Simulation summary

Compound & Case & Method & Result \\
\hline
gas-phase addition MoO2(acac)2 + Si2H6 → MoO(SiH3O)(SiH3)(acac)2 & acac: acetylacetonate & ωB97X-D3(BJ) & Hirshfeld partial charge on the Mo atom of the first reactant 0.93 e; second-reactant Si-Si bond length for the bond that reacts 2.33 Å; Mayer bond order for the Si-Si bond of the second reactant that undergoes reaction 0.95; Hirshfeld stockholder charge on the Si atom where the second reactant reacts 0.2 e \\
gas-phase addition MoO2(acac)2 + CH3OH -> MoO(CH3O)(acac)2(OH), where acac is acetylacetonate & acac: acetylacetonate & ωB97X-D3(BJ) & Hirshfeld partial charge on the Mo atom of the first reactant 0.93 e; reacting H-O bond distance in reactant 2 0.96 Å; Mayer bond order in reactant 2 of the H–O bond involved in the reaction 0.98 \\